Computed values

ZnO(10-10) (wurtzite), fluorinated, 11.9 F per square nanometre, surface Zn atom (bonded to 2 O and 3 F; 2.5 Å below the adsorbate-free surface's top heavy atom) beside reacted InMe3 (split into C2H6In (on F and O) and CH3 (on Zn)), coverage 0.75 per nm²
functional: HSE06 ΔSCF on r2SCAN+rVV10 geometries
remark: its lab check passed, but had no case like this; the surface is metastable, as it has a lower form; other products may be lower
XPS chemical shift of Zn 2p3/2 from the substrate component: 0.56 eV